| Formula | Case | Theory | Remark | Electron affinity [eV] |
|---|---|---|---|---|
| InGaSe2 | sheet, +1.5% biaxial strain in its plane | DFT-r2SCAN | doubtful | 4.39 |